First-principles data

compound & space group & case & functional & result \\
\hline
Li$_4$H$_3$O$_3$Br & P2$_1$/m & - & PW91 & calculated minimum direct band gap 4.632 eV \\
K2GeBr6 & P21/c & - & r2SCAN meta-GGA & effective mass of electrons 0.56 m_e \\
SrZn$_5$ & P6/mmm & constrained to the CaZn$_5$ lattice & DFT (PBEsol) & electronic DOS in a window of about ±0.2 eV centered on the Fermi energy 0.348 states/eV per atom \\
Ga8P3As5 & R3m & - & GFN1-xTB (tight binding) & volume per atom 23.4 Å3/atom \\